Calculated properties

Compound & Space group & Method & Density of electronic states g(E) within roughly 0.4 eV on either side of the Fermi level [states/eV per atom] \\
\hline
Zr4RhCo & I422 & LDA & 1.220 \\